Simulation summary

PdBaP (space group No. 198), neutral phosphorus interstitial, 24-atom cell; r²SCAN; max. displacement of host atoms 0.647 Å
NiNa$_2$KO$_2$ (space group No. 139), neutral potassium vacancy, 30-atom cell; r²SCAN; max. displacement of host atoms 0.221 Å
Al$_2$In$_3$N$_3$As$_2$ (space group No. 8), neutral nitrogen vacancy (site 2 of 3), 30-atom cell; r²SCAN; max. displacement of host atoms 0.278 Å
Ba$_2$KO$_6$I (space group No. 148), neutral fluorine at an interstitial site, 30-atom cell; r²SCAN; max. displacement of host atoms 0.626 Å
Sn$_3$HfS$_6$Se$_2$ (space group No. 12), neutral fluorine at an interstitial site, 24-atom cell; r²SCAN; max. displacement of host atoms 1.740 Å
ordered Sn$_{0.4}$Si$_{0.6}$ (space group No. 8), neutral silicon vacancy (site 2 of 6), 30-atom cell; r²SCAN; max. displacement of host atoms 2.099 Å
AlSc$_5$N$_6$ (space group No. 65), neutral hydrogen at an interstitial site, 24-atom cell; r²SCAN; max. displacement of host atoms 0.349 Å
TlSbO3 (space group R-3), neutral Sb interstitial, 30-atom cell; r²SCAN; max. displacement of host atoms 1.984 Å